substrate-free cubic CeO₂ film (Fm-3m fluorite phase, (110) orientation, 8 cation layers), both surfaces substituted, each with 1 × (3 O → 2 N) per 42 Å² / one-shot HSE06 on r2SCAN+rVV10 orbitals and geometries (remark: this method missed its lab check; the k-mesh can miss a band edge) / IE from the bulk valence band edge (two-face mean): 5.37 eV